Calculated properties

With transition-state theory on ωB97M-V//r²SCAN+rVV10, we obtain for the reaction C5H7O2* + H2O → Hacac + OH* at a full inhibitor layer of acetylacetone (enol) (bound by Hacac + OH* → C5H7O2* + H2O; 3.6 per nm²) on amorphous Al$_2$O$_3$ with 7.2 OH per 100 Å² of surface (at a gas pressure of 10 Pa, in a 1.11 nm² simulation cell) (remark: r2SCAN+rVV10 missed its lab check on layers' densities and losses; one patch of a glass that a learned potential made; the slab has a lower form; the top comes before the co-reactant splits) an Arrhenius activation energy for reaction from the adsorbed state (250 °C) of 1.28 eV, a log10[k(250 °C)/s⁻¹] for the adsorbed precursor state reacting of 1.1, a base-10 logarithm of the reverse rate coefficient in s⁻¹ at 250 °C of 12.2 and a log10 of the reaction probability at 250 °C of -8.1.